## TaCo6Cu (P4/mmm), +2% uniaxial strain along [001]
PBEsol results
mean ε_trans: -0.721 %

## bismuth nickelate (BiNiO3) (R3c, rhombohedral), -1% uniaxial strain along [0001]
r²SCAN results
mean ε_trans: 0.221 %

## Cs2TlCl5 (I4mm, tetragonal), -0.75% uniaxial strain along [110]
HSE06 results
mean ε_trans: 0.253 %

## tetragonal double perovskite Cs2AgAuCl6, +1.6% uniaxial strain along [001]
PBEsol results
mean ε_trans: -0.179 %

## δ-vanadyl phosphate, +2% uniaxial strain along [001]
r²SCAN results
mean ε_trans: -0.889 %

## germanium disulfide (GeS2) (I-42d, tetragonal), -3% uniaxial strain along [001]
HSE06 results
mean ε_trans: 1.542 %

## Fe3Ir2Ni5 (P3m1, trigonal), +3% uniaxial strain along [0001]
PBEsol results
mean ε_trans: -0.594 %

## 1T-niobium ditelluride, -0.8% uniaxial strain along [11-20]
r2SCAN+D3(BJ) results
mean ε_trans: 0.216 %